formula & symmetry & theory & heat of formation [eV atom⁻¹] \\
\hline
tetragonal Hf₂FeNi₉ & P4/mmm & HSE06 hybrid DFT & -0.4 \\